{"formula": "YbTe", "sg": "Fm-3m", "xc": "r2SCAN+rVV10", "mean linear thermal expansion at 300 K in the full quasi-harmonic approximation by r2SCAN [10⁻⁶/K]": 15.4, "share of the other modes' expansion at 300 K that stiffening modes cancel, by r2SCAN [%]": 0.0}